## ZnAl2SnN4 in P1, no. 1
r²SCAN+D3(BJ) results
total energy minus that of the Pm configuration in which 46% of pairs are unlike: -5.742 meV atom⁻¹